At the DFT-r2SCAN level, Sr2Pd3Si5 in Ibam shows a formation energy of -0.7 eV per atom. At the DFT-r2SCAN level, AlW3V8 in R3m shows a formation energy of 0.0 eV per atom.